Simulation summary

optB86b-vdW predicts that single-layer H-WTe2 atop polar single-layer CuInP2S6 (√3×√3 on 1×1 cells, rotated by 30°, the polar layer strained to fit, the polar layer's dipole away from H-WTe2, which lies on its side without the Cu) (remark: not checked against measurements) has a valence band offset (H-WTe2's edge minus the polar layer's) of 1.405 eV, a valence band edge of H-WTe2 relative to the vacuum below the polar layer of -4.572 eV, a conduction band offset (H-WTe2's edge minus the polar layer's) of 0.880 eV and a conduction band edge of H-WTe2 relative to the vacuum below the polar layer of -3.419 eV.